optB88-vdW//rev-vdW-DF2 gives hafnium triiodide (space group P6_3/mcm) (remark: not checked against measurements; has imaginary modes) a ΔHf(298 K) from Hf(s) and I2(g, 1 bar), harmonic approximation of -1.219 eV atom⁻¹.